Simulation summary

r2SCAN meta-GGA predicts that Pt4Ag3Sn (space group #139) has a density of states within about 0.2 eV of the Fermi level of 0.325 states/eV per atom.
SCAN predicts that Hf2TiW3C2 (space group P3m1) (+1.5% biaxial strain in the (0001) plane) has a density of states within about 0.2 eV of the Fermi level of 0.913 states/eV per atom.